DFT results

Task: estimate the GGA-PBE result for rhombohedral bismuth ferrite (space group R3c) (biaxial ε∥ = -1.5%, (0001) plane).
Answer: mh* (harmonic average over directions) 2.681 m0, largest atomic spin magnetic moment 3.684 μB, strain energy 5.444 meV per atom and direction-averaged in-plane stress σip (positive for tension) -4.360 GPa
When unstrained BiFeO3 (R3c) is measured, the ordered moment is 3.8 μB (for Fe, approximate).

Q: What does PBE+D3 give for In₂GaAlO₆ (space group R3) (pressure: 6 GPa)?
A: The mh* (harmonic average over directions) is 1.967 m0.

Q: What does r²SCAN give for Si₃C₅ (space group P4̄3m)?
A: The mh* (harmonic average over directions) is 0.456 m0.

Q: What does GGA-PBE give for WMoO₆ (space group P4mm) (remark: doubtful: the gap is so narrow that the bands may be inverted)?
A: The mh* (harmonic average over directions) is 1.675 m0.